Computed values

Calculations on the (110) surface of Fe3PtNi2 (space group P4/mmm) (7.3 Å film) with HSEsol yield a magnetization M of 1.98 Bohr magnetons per atom.
Calculations on the (11-20) surface of rhombohedral Ba1 F6 Mo1 (space group R-3) (15.9 Å film) with r²SCAN yield a magnetization M of 0.25 Bohr magnetons per atom.
Calculations on a slab model of the (001) surface of Al8 Ir2 Rh1 (about 11 Å thick (on the ordered crystal's own axes), with Ti for the outermost Al) with r²SCAN yield a magnetization M of 0.21 Bohr magnetons per atom.
Calculations on the (001) surface of orthorhombic Co1 Ni2 (space group Immm) (7.3 Å film) with GGA-PBEsol yield a magnetization M of 1.02 Bohr magnetons per atom.
With HISS, we obtain for orthorhombic Co1 Fe6 Ni1 Pd8 (space group Cmmm) a magnetization M of 1.58 Bohr magnetons per atom.
With HSE, we obtain for the (11-20) surface of GdCuGe (space group P63/mmc) (8.4 Å film) a magnetization M of 2.35 Bohr magnetons per atom.
Calculations on M'-DyTaO4 with HSE (remark: not the ground state) yield a magnetization M of 0.83 Bohr magnetons per atom.
Calculations on an atomically thin sheet of monoclinic Mn1 Ni2 S6 (space group C2/m) (2 layers) with r²SCAN yield a magnetization M of 0.33 Bohr magnetons per atom.
Calculations on monoclinic Co1 Mn2 O1 S5 (space group Cm) with HSE12s yield a magnetization M of 0.56 Bohr magnetons per atom.
With GGA-PBEsol, we obtain for the (10-11) surface of AlB2-type CrB2 (space group P6/mmm) (5.8 Å film) a magnetization M of 0.00 Bohr magnetons per atom.
With HLE16, we obtain for La2ZnCrO6 (space group R-3) a magnetization M of 0.20 Bohr magnetons per atom.
Calculations on wolframite-type NiMoO4 (space group P2/c) with GGA-PBEsol (remark: not the ground state) yield a magnetization M of 0.33 Bohr magnetons per atom.
With r²SCAN, we obtain for tetragonal Co4 Fe2 Ga1 In1 (space group P4/mmm) a magnetization M of 1.33 Bohr magnetons per atom.
Calculations on cubic Mn1 O6 Sr2 Zr1 (space group Fm-3m) with mBJ (remark: not the ground state) yield a magnetization M of 0.30 Bohr magnetons per atom.
Calculations on the (010) surface of monoclinic C2 N2 Ti5 V3 (space group Cm) (6.8 Å film) with r2SCAN+rVV10 yield a magnetization M of 0.37 Bohr magnetons per atom.
With HSEsol, we obtain for W4ReS9Te (space group Cm) a magnetization M of 0.07 Bohr magnetons per atom.
With r²SCAN, we obtain for the (110) surface of orthorhombic Ce1 Pt1 (space group Cmcm) (3.6 Å film) a magnetization M of 0.55 Bohr magnetons per atom.
With vdW-DF, we obtain for a slab model of the (100) surface of Au1 Ti1 (about 14 Å thick, with Pt for the outermost Au) (remark: doubtful) a magnetization M of 0.19 Bohr magnetons per atom.
Calculations on tetragonal Co1 Pd2 Pt2 (space group I4/mmm) with GGA-PBEsol yield a magnetization M of 0.62 Bohr magnetons per atom.
With GGA-PBEsol, we obtain for the (11-20) surface of hexagonal Co1 Mo1 Ru2 (space group P-6m2) (8.1 Å film) a magnetization M of 0.48 Bohr magnetons per atom.
Calculations on the (010) surface of double perovskite La2NiRuO6 (5.6 Å film) with r²SCAN yield a magnetization M of 0.40 Bohr magnetons per atom.
Calculations on the (110) surface of Cs2LiFeCl6 (space group Fm-3m) (14.1 Å film) with r²SCAN (remark: not the ground state) yield a magnetization M of 0.50 Bohr magnetons per atom.
With HSE, we obtain for the (0001) surface of Fe2Al (space group P-3m1) (10.2 Å film) a magnetization M of 1.78 Bohr magnetons per atom.
With HSE, we obtain for the (10-10) surface of Ca3MnGa3Ge2 (space group P-62m) (18.1 Å film) a magnetization M of 0.46 Bohr magnetons per atom.
Calculations on rhombohedral Hf1 Te6 V1 Zr1 (space group R3) with HISS yield a magnetization M of 0.18 Bohr magnetons per atom.
With BLYP, we obtain for a slab model of the (100) surface of Fe7 Ni3 (about 13 Å thick ({110} on the underlying cubic axes), with Mn for the outermost Fe) a magnetization M of 2.05 Bohr magnetons per atom.
With r²SCAN, we obtain for Np4As3P (space group Im-3m) a magnetization M of 1.99 Bohr magnetons per atom.
With PBEsol+SOC, we obtain for monoclinic Cs4 Ir1 O4 (space group C2/m) a magnetization M of 0.28 Bohr magnetons per atom.
Calculations on tetragonal As2 Co1 La1 (space group P4/nmm) with HSE yield a magnetization M of 0.19 Bohr magnetons per atom.
With HSE, we obtain for monoclinic Ca2 Cr1 Nb1 O6 (space group P21/c) (remark: not the ground state) a magnetization M of 0.30 Bohr magnetons per atom.
With r²SCAN, we obtain for the (001) surface of orthorhombic Cr1 Ge2 (space group Pnma) (12.3 Å film) (remark: doubtful: this method may have relaxed the cell to another structure than the given one) a magnetization M of 0.45 Bohr magnetons per atom.
With HSE, we obtain for the (10-11) surface of hexagonal Ga2 Gd1 (space group P6/mmm) (10.8 Å film) a magnetization M of 2.41 Bohr magnetons per atom.